Calculated properties

Formula  Case  Theory  Principal ¹⁷O hyperfine value (smallest in size) [MHz]  Principal ¹⁷O hyperfine value (middle in size) [MHz]  Principal ¹⁷O hyperfine value (largest in size) [MHz]  Core-polarization part of the isotropic ¹⁷O hyperfine coupling [MHz]
α-quartz SiO2  Si-site Zn, charge -1, spin 1/2, about C2 symmetry, nucleus: O with 1 Si at 1.59 Å and 1 Zn at 1.86 Å, with the most spin, mean of 4 alike  HSE06  17.8  18.3  -78.1  26.9